Simulation summary

CO2 [Pnma]; HSE06+D3; lattice constant b 5.291 Å; lattice constant c 3.787 Å; density 1.591 g/cm³; mean distance to the nearest neighbour 1.162 Å; vs experiment: CO2 (solid, Pa-3): density 1564 kg/m³, or 1.564 g/cm³ (194.75 K, solid at sublimation point)